DFT results

[r2SCAN] MgCd8 in I4/mmm: volume per atom = 21 A^3/atom
[HSE06] V2CrMn in Fm-3m: DOS near EF (about ±0.2 eV) = 0.574 states/eV per atom, average Fermi velocity = 5.197 10⁵ m/s, G_VRH = 95.79 GPa, E_VRH = 256.1 GPa, C11 = 511.9 GPa, C12 = 136.5 GPa
[PBEsol+DMFT] MnFe5CoNi in Immm, -1.5% biaxial strain in the (001) plane: maximum PM-phase persistent d-shell moment = 2.124 μB, max. d-shell μ_inst = 2.797 μB
[PBEsol] IrMn8 in I4/mmm (remark: not the ground state; doubtful): C44 = 204.3 GPa, VRH Poisson's ratio = 0.287, polycrystalline longitudinal elastic wave velocity vl = 7.012 km s⁻¹, transverse acoustic velocity vT in polycrystalline form = 3.834 km s⁻¹, elastic Debye temperature θD = 575.8 K
[SevenNet-0 (machine-learned potential)] LaNiCuSi2 in P4/nmm: lowest zone-center optical phonon frequency (negative if imaginary) = 75.48 cm-1
[HSE06] ordered In0.2Ga0.8P in Cm: heat of formation = -0.5 eV atom⁻¹
[PBEsol0] AgCdGaTe2Se in Cc, -3% biaxial strain in the (100) plane: calculated Eg (direct) = 1.550 eV
[PBEsol] MnCo3Ni12 in P4/mmm: a-axis length = 3.475 Å, lattice constant c = 13.94 Å, volumetric mass density = 9.235 g/cc, nearest-neighbor distance averaged over all atoms = 2.448 Å
[HSE06] MgZrPd2 in Fm-3m: heat of formation = -0.8 eV atom⁻¹
[r2SCAN] ordered LaAu2ZnAl0.5Ga0.5 in C222, +3.6% shear strain between [100] and [010] (remark: doubtful: the k-mesh, or the interpolation on it, may be too coarse): minimum distance from La to its nearest neighbors = 3.299 Å
[r2SCAN] Fe2Co in P-3m1, +2.4% biaxial strain in the (0001) plane: volume per atom = 12 A^3/atom
[PBEsol] CuBS2 in I-42d, -1.6% biaxial strain in the (100) plane: orientationally averaged effective hole mass (harmonic average) = 0.600 m0, strain energy = 4.250 meV per atom, average in-plane stress (σxx + σyy)/2 (tensile > 0) = -2.980 GPa
[HSE06] K2SI3Br3 in Fmm2, +1.6% biaxial strain in the (001) plane: volume per atom = 36 A^3/atom
[WC] Co2AlSi2 in P-3m1, -2% biaxial strain in the (0001) plane: DOS near EF (about ±0.2 eV) = 0.270 states/eV per atom
[r2SCAN] ordered Ta0.25Nb0.75Fe2 in R3m, spins ferromagnetic: heat of formation = 0.0 eV atom⁻¹
[evGW0@PBEsol] MgAgInTe3 in Cm, on the lattice of MgAgGaTe3: calculated VBM–CBM gap = 1.4 eV
[HSE06] GaAl4N2P3 in I-4m2, -0.5% uniaxial strain along [001]: calculated Eg (direct) = 0.633 eV, strain energy = 0.100 meV per atom, applied uniaxial stress (σ > 0 for tension) = -0.442 GPa
[r²SCAN+D3(BJ)] Hf2VSe4Te2 in P3m1: DOS near EF (about ±0.2 eV) = 0.175 states/eV per atom, spin polarization near EF = 5.31 %, maximum spin magnetic moment on a single atom = 1.266 μB
[HSE06] Mo5Ge3 in I4/mcm, +1.5% uniaxial strain along [001], other dimensions held: DOS near EF (about ±0.4 eV) = 0.515 states/eV per atom
[HSE06] NaAg3HfTe4 in P-43m, +2.4% uniaxial strain along [001]: volumetric mass density = 5.728 g/cc, nearest-neighbor distance averaged over all atoms = 2.805 Å, minimum distance from Te to its nearest neighbors = 2.725 Å, distance from Te to its farthest first-shell neighbor = 3.075 Å, average transverse strain = -0.790 %
[WC] FeCoPt2 in Pmmm: magnetic moment per atom = 1.4 μ_B/atom
[PET-OMat-S (machine-learned potential)] BaLaAlO4 in I4mm: G_VRH = 70.18 GPa, E_VRH = 178.6 GPa, C11 = 211.7 GPa, C12 = 91.55 GPa, C13 = 93.62 GPa, C33 = 198.5 GPa
[PBEsol] manganese(II) hexafluorotitanate in Fm-3m, -1% biaxial strain in the (111) plane: magnetic moment per atom = 0.6 μ_B/atom
[r2SCAN] Y2Ga2Ti2N in I4/mmm: DOS near EF (about ±0.2 eV) = 0.801 states/eV per atom